| formula | functional | remark | breaking Pt-C bond distance at the TS [Å] | imaginary frequency of the transition state (magnitude, rigid slab) [cm⁻¹] | q$_{Bader}$(ads) at the TS [e] | change in forward activation energy on including zero-point energy [eV] |
|---|---|---|---|---|---|---|
| reaction Pt(CH$_{2}$CHCH$_{2}$)(CH$_{2}$CHCH)* → Pt(CH$_{2}$CHCH$_{2}$)* + CH$_{2}$CHCH* on Si-terminated PtSi(011) (axes b < a < c) | rev-vdW-DF2 | the barrier may be far too high, as the path may not begin at the reactant's lowest pose; DFT didn't follow the whole path | 2.32 | 87 | -1.79 | -0.04 |